r2SCAN+rVV10 run on rhombohedral Li4CuAt5 (R3m) finished: occupation n_3d per Cu atom = 9.9, band center ε_3d − E_VBM of occupied Cu states = -1.25 eV, occupation n_6p per At atom = 5.6, band center ε_6p − E_VBM of occupied At states = -2.69 eV
r2SCAN run on tetragonal TiNb2Sn (P4_2/mmc) finished: occupation n_5p per Sn atom = 3.0, Sn 5p-band center vs. E_F (occupied states) = -3.14 eV
r2SCAN+U run on AgMo3O6(PO4)2 (P21/m) finished: occupation n_2p per O atom = 4.8, band center ε_2p − E_VBM of occupied O states = -3.84 eV
r2SCAN run on Cr23C6-type Fe23B6 finished: occupation n_3d per Fe atom = 6.7, Fe 3d-band center vs. E_F (occupied states) = -2.78 eV, occupation n_2p per B atom = 2.9, B 2p-band center vs. E_F (occupied states) = -4.42 eV
r2SCAN run on tetragonal TiCo2Pt (P4/mmm) finished: occupation n_3d per Ti atom = 2.9, Ti 3d-band center vs. E_F (occupied states) = -2.75 eV, occupation n_3d per Co atom = 7.8, Co 3d-band center vs. E_F (occupied states) = -2.18 eV, occupation n_5d per Pt atom = 8.9, Pt 5d-band center vs. E_F (occupied states) = -4.33 eV
r2SCAN run on cubic Nb6Ni16Ge7 (Fm-3m) finished: occupation n_4p per Ge atom = 3.2, Ge 4p-band center vs. E_F (occupied states) = -4.72 eV
r2SCAN+rVV10 run on monoclinic C16H15BrN2O2 (P2_1) finished: occupation n_2p per C atom = 2.8, band center ε_2p − E_VBM of occupied C states = -5.18 eV, occupation n_1s per H atom = 0.7, band center ε_1s − E_VBM of occupied H states = -5.88 eV, occupation n_2p per O atom = 4.4, band center ε_2p − E_VBM of occupied O states = -4.85 eV
r2SCAN run on orthorhombic Mg8Pd2Sn (Imm2) finished: occupation n_4d per Pd atom = 9.7, Pd 4d-band center vs. E_F (occupied states) = -3.20 eV, occupation n_5s per Sn atom = 1.8, Sn 5s-band center vs. E_F (occupied states) = -7.86 eV, occupation n_5p per Sn atom = 4.4, Sn 5p-band center vs. E_F (occupied states) = -2.87 eV
r2SCAN+U+rVV10 run on cubic Fr2LiMoBr6 (Fm-3m) finished: occupation n_4d per Mo atom = 4.6, band center ε_4d − E_VBM of occupied Mo states = -2.50 eV, occupation n_4p per Br atom = 5.6, band center ε_4p − E_VBM of occupied Br states = -1.58 eV
r2SCAN run on tetragonal VMo14Cr (P4/mmm) finished: occupation n_3d per V atom = 3.8, V 3d-band center vs. E_F (occupied states) = -1.97 eV, occupation n_4d per Mo atom = 5.2, Mo 4d-band center vs. E_F (occupied states) = -2.89 eV, occupation n_3d per Cr atom = 5.1, Cr 3d-band center vs. E_F (occupied states) = -2.08 eV
r2SCAN run on tetragonal LaCuAuSi2 (I-4m2) finished: occupation n_5d per Au atom = 9.5, Au 5d-band center vs. E_F (occupied states) = -5.75 eV, occupation n_3p per Si atom = 3.1, Si 3p-band center vs. E_F (occupied states) = -3.53 eV
r2SCAN run on orthorhombic La5Sn2C2 (Pbam) finished: occupation n_5d per La atom = 2.0, La 5d-band center vs. E_F (occupied states) = -1.85 eV, occupation n_4f per La atom = 0.1, La 4f-band center vs. E_F (occupied states) = -1.46 eV, occupation n_5s per Sn atom = 1.4, Sn 5s-band center vs. E_F (occupied states) = -6.89 eV
r2SCAN run on rhombohedral Ti2PS (R3m) finished: occupation n_3d per Ti atom = 3.0, Ti 3d-band center vs. E_F (occupied states) = -2.90 eV, occupation n_3p per P atom = 3.8, P 3p-band center vs. E_F (occupied states) = -4.46 eV, occupation n_3p per S atom = 4.7, S 3p-band center vs. E_F (occupied states) = -5.35 eV
r2SCAN run on monoclinic Ba6IrIn2 (P2_1/c) finished: occupation n_5p per In atom = 3.2, In 5p-band center vs. E_F (occupied states) = -0.72 eV
r2SCAN run on La3Rh4Sn13 (Pm-3n) finished: occupation n_5s per Sn atom = 1.5, Sn 5s-band center vs. E_F (occupied states) = -7.31 eV, occupation n_5p per Sn atom = 2.5, Sn 5p-band center vs. E_F (occupied states) = -3.08 eV
r2SCAN run on MnRhGe (P-62m) finished: occupation n_3d per Mn atom = 5.5, Mn 3d-band center vs. E_F (occupied states) = -3.23 eV, occupation n_4d per Rh atom = 8.4, Rh 4d-band center vs. E_F (occupied states) = -3.01 eV, occupation n_4s per Ge atom = 1.4, Ge 4s-band center vs. E_F (occupied states) = -9.74 eV
r2SCAN run on orthorhombic Sr2Au3 (Immm) finished: occupation n_5d per Au atom = 9.8, Au 5d-band center vs. E_F (occupied states) = -4.50 eV
r2SCAN run on La2RuRh3As4 (P-4m2) finished: occupation n_4d per Rh atom = 8.3, Rh 4d-band center vs. E_F (occupied states) = -3.04 eV, occupation n_4s per As atom = 1.5, As 4s-band center vs. E_F (occupied states) = -11.97 eV, occupation n_4p per As atom = 3.4, As 4p-band center vs. E_F (occupied states) = -4.34 eV
r2SCAN+U run on orthorhombic Tl2SrMnF6 (Pmmn) finished: occupation n_2p per F atom = 5.7, band center ε_2p − E_VBM of occupied F states = -4.07 eV
r2SCAN+rVV10 run on triclinic C13H6F5N (P-1) finished: occupation n_2p per C atom = 2.6, band center ε_2p − E_VBM of occupied C states = -5.23 eV, occupation n_1s per H atom = 0.7, band center ε_1s − E_VBM of occupied H states = -5.70 eV, occupation n_2p per N atom = 3.6, band center ε_2p − E_VBM of occupied N states = -3.10 eV
r2SCAN run on MnAgAuAl (F-43m) finished: occupation n_3p per Al atom = 2.9, Al 3p-band center vs. E_F (occupied states) = -3.77 eV
r2SCAN run on orthorhombic Mg2Pd3Al5 (Cmc2_1) finished: occupation n_4d per Pd atom = 9.4, Pd 4d-band center vs. E_F (occupied states) = -4.21 eV, occupation n_3p per Al atom = 2.4, Al 3p-band center vs. E_F (occupied states) = -3.64 eV
r2SCAN run on La2Au4AlSi3 (P-4m2) finished: occupation n_5d per La atom = 2.3, La 5d-band center vs. E_F (occupied states) = -2.78 eV, occupation n_4f per La atom = 0.2, La 4f-band center vs. E_F (occupied states) = -2.09 eV, occupation n_5d per Au atom = 9.5, Au 5d-band center vs. E_F (occupied states) = -5.75 eV
r2SCAN run on monoclinic Hf2Zr3Rh2 (C2/m) finished: occupation n_5d per Hf atom = 2.9, Hf 5d-band center vs. E_F (occupied states) = -1.69 eV, occupation n_4d per Zr atom = 3.0, Zr 4d-band center vs. E_F (occupied states) = -1.95 eV, occupation n_4d per Rh atom = 8.3, Rh 4d-band center vs. E_F (occupied states) = -3.33 eV
r2SCAN run on cubic Ga3Bi (Pm-3m) finished: occupation n_4s per Ga atom = 1.5, Ga 4s-band center vs. E_F (occupied states) = -4.83 eV, occupation n_4p per Ga atom = 1.6, Ga 4p-band center vs. E_F (occupied states) = -3.97 eV, occupation n_6s per Bi atom = 1.7, Bi 6s-band center vs. E_F (occupied states) = -10.51 eV
r2SCAN run on monoclinic RbAlTi2O6 (C2/c) finished: occupation n_4p per Rb atom = 6.0, band center ε_4p − E_VBM of occupied Rb states = -8.39 eV, occupation n_3p per Al atom = 0.7, band center ε_3p − E_VBM of occupied Al states = -2.85 eV, occupation n_3d per Ti atom = 2.0, band center ε_3d − E_VBM of occupied Ti states = -2.73 eV
r2SCAN run on Mg4Cu2Ga3 (C2/m) finished: occupation n_3d per Cu atom = 9.7, Cu 3d-band center vs. E_F (occupied states) = -3.84 eV, occupation n_4s per Ga atom = 1.5, Ga 4s-band center vs. E_F (occupied states) = -6.59 eV, occupation n_4p per Ga atom = 3.1, Ga 4p-band center vs. E_F (occupied states) = -3.07 eV
r2SCAN run on rhombohedral ScCoIr2Ga4 (R-3m) finished: occupation n_3d per Sc atom = 1.9, Sc 3d-band center vs. E_F (occupied states) = -2.23 eV, occupation n_3d per Co atom = 7.9, Co 3d-band center vs. E_F (occupied states) = -2.19 eV, occupation n_5d per Ir atom = 8.1, Ir 5d-band center vs. E_F (occupied states) = -3.10 eV
r2SCAN run on LaY3B24 (Pmmm) finished: occupation n_2p per B atom = 2.5, B 2p-band center vs. E_F (occupied states) = -6.14 eV
r2SCAN run on orthorhombic V12AuSi3 (Pmmm) finished: occupation n_3d per V atom = 4.0, V 3d-band center vs. E_F (occupied states) = -1.58 eV, occupation n_5d per Au atom = 9.3, Au 5d-band center vs. E_F (occupied states) = -6.27 eV, occupation n_3p per Si atom = 3.2, Si 3p-band center vs. E_F (occupied states) = -3.60 eV
r2SCAN run on Yb3Pd4 (R-3) finished: occupation n_5d per Yb atom = 1.7, Yb 5d-band center vs. E_F (occupied states) = -2.64 eV, occupation n_4f per Yb atom = 13.5, Yb 4f-band center vs. E_F (occupied states) = -0.79 eV, occupation n_4d per Pd atom = 9.3, Pd 4d-band center vs. E_F (occupied states) = -3.00 eV
r2SCAN+U+rVV10 run on monoclinic FeC4O4Br2 (C2) finished: occupation n_4p per Br atom = 5.4, band center ε_4p − E_VBM of occupied Br states = -0.95 eV